Computed values

| Compound | Space group | System | Method | Remark | Result |
|---|---|---|---|---|---|
| Al(CH3)I* on Al-terminated Al3Ti(110) | - | - | rev-vdW-DF2 | - | net adsorbate charge (Bader partitioning of the electron density) -0.50 e; Δφ on adsorption at 1.4 nm² per adsorbate 0.15 eV; highest harmonic vibrational frequency of the adsorbate 3007 cm^-1 |
| bare (0001)-oriented α-Al2O3 substrate | - | ordered monolayer of the thiol C2H6S (R-SH → RS* + H*, R = ethyl, H* on a surface anion) | BEEF-vdW on rev-vdW-DF2 geometries | this kind of calculation missed its lab check | grafting density giving the lowest per-molecule energy (of 2.56, 3.41 and 5.11) 2.56 molecules/nm² |
| amorphous InGaZnO4 | - | In atom (with a share of the trapped electrons; neighbours O at 2.17, 2.21, 2.25 and 2.27 Å; nearest metal Ga at 2.74 Å; 1.7 Å from the defect) at an O vacancy (charge 0; the missing O was bonded to 1 In, 1 Ga and 2 Zn; nearest metals In at 1.7 Å, Ga at 1.7 Å, Zn at 2.4 Å, Zn at 2.8 Å and In at 3.6 Å) | r²SCAN | not checked against measurements; a learned potential made the glass; with the core hole its sign may differ | initial-state In 1s core-level binding energy shift relative to the In average in the defect-free film 0.37 eV; initial-state In 1s core-level shift (CLS) from the same atom's binding energy in the pristine structure 0.23 eV |
| AlN (aluminum nitride) | P63mc | ordered alloy formed by replacing 1 out of every 6 Al atoms with B, B4 parent lattice, cell formula Al5BN6, cell symmetry P31m, total charge 0, tensile axis [0001], uniaxial stress conditions | r²SCAN | - | bond distance r_B–N (bond with the largest elongation, ε_tensile = 0%) 1.598 Å; bond distance r_B–N (bond with the largest elongation, ε_tensile = 1%) 1.613 Å; bond distance r_B–N (bond with the largest elongation, ε_tensile = 2.5%) 1.640 Å; bond distance r_B–N (bond with the largest elongation, ε_tensile = 5%) 1.696 Å; bond distance r_B–N (bond with the largest elongation, ε_tensile = 6.2%) 1.746 Å; bond distance r_B–N (bond with the largest elongation, ε_tensile = 7.5%) 1.805 Å |
| gas-phase reaction Zr(OEt)4 + H2O → Zr(OH)(OEt)3 + EtOH | - | - | ωB97M-V//PBE0-D3(BJ) | not checked against measurements; the saddle lies below the separated products; the reactants first form a complex; the barrier from the reactants' complex may be much higher | one-step enthalpic barrier at 298 K, measured from the isolated reactants -11.7 kJ mol⁻¹; ΔG‡ (298 K, 1 bar), one step, relative to separated reactants 37 kJ mol⁻¹; ΔG‡ (500 K, 1 bar), one step, relative to separated reactants 71 kJ mol⁻¹; ΔG‡ (700 K, 1 bar), one step, relative to separated reactants 103 kJ mol⁻¹ |
| gas-phase reaction CH2CHCHCHCCH → CHCCHCHCCH + H2 | - | - | ωB97M-V//PBE0-D3(BJ) | not checked against measurements | molar reaction enthalpy at 298 K 188.0 kJ mol⁻¹ |
| cubic diamond (carbon) | - | substitutional Mn, q = -1, n_def = 1 × 10²⁰ cm⁻³, no scattering by free carriers | HSE06 (partly with r²SCAN force constants) + T-matrix and Boltzmann transport | the same calculation in r2SCAN missed its lab check on dopants that give free carriers; from a small supercell, whose images affect the defect strongly | lattice thermal conductivity κL at 300 K in the mass-only approximation for defect scattering 756 W/m-K; lattice thermal conductivity at 300 K with defect scattering from force-constant changes only 1080 W/m-K |
| BaSnO3 with the perovskite structure | - | (001) epitaxial film at a biaxial misfit strain of 0%, I4/mcm phase | LDA | not checked against measurements; its symmetry isn't settled | computed band gap 1.21 eV |
| elementary step Ir(acac)2* → Ir(CH3C(O)CC(CH3)O)(acac)* + H* over Ir(111) | - | acac: acetylacetonate | r²SCAN+rVV10//rev-vdW-DF2 | the same calculation in rev-vdW-DF2 missed its lab check | transition-state energy relative to the adsorbed reactant 0.56 eV |
| diamond cubic silicon | Fd-3m | Os at an interstitial site, most favourable atomic arrangement for each defect charge | HSE06 | - | change in defect formation energy at -1.5% volumetric strain under hydrostatic deformation, charge state -1, Fermi level at the VBM -13 meV; change in defect formation energy at +1.5% volumetric strain under hydrostatic deformation, charge state -1, Fermi level at the VBM 14 meV |
| a shorted capacitor of polar (Pca21) Hf0.5Zr0.5O2 (001) between O-ended RuO2(100) electrodes | - | 8 cation planes thick, ordered alloy, rutile RuO2 strained to fit the film, abrupt single-domain model, polarization counted from cubic fluorite | LDA on r²SCAN+rVV10 geometries | not checked against measurements; sensitive to spin; the film became distorted at an interface | normal component of the electric field within the film (negative if directed against the polarisation) -8.2 MV/cm |
| hydroxylated anatase TiO2(001) at a terminal OH coverage of 4.7 nm⁻² | - | F atom (bonded to 2 Ti of the surface) of reacted MoF6 (split into F5MoO (with O from the slab, on Ti) and F (on Ti)), coverage 0.78 × 10¹⁴ cm⁻² | PBEsol ΔSCF on r²SCAN+rVV10 geometries | not checked against measurements; the real surface's full reconstruction is left out; other products may be lower | ΔEB(F 1s) relative to Mo-bonded F in MoF6 gas -2.88 eV |